Computed values

Crystal, Space group, Case, Theory, Atomic volume [Å3/atom]
ZrSnS3Se, "P3m1, trigonal", -, rev-vdW-DF2, 23.6
SrCaRu2SiGe, "P4mm, tetragonal", -, PBEsol, 21.1
InGaAl2P4, "I-4, tetragonal", -, BLYP, 23.0
Al2B3N5, "Imm2, orthorhombic", +2% biaxial strain parallel to (001), TM, 7.7